* protolytic elimination of HI from TaClI₄ + HCl to form TaCl₂I₃ in the gas phase: r2SCAN-D4//ωB97X-D3(BJ) (remark: the same calculation in ωB97M-V missed its lab check on transition metals' reaction enthalpies) enthalpy change from reactants to products at 298 K -22.3 kJ mol⁻¹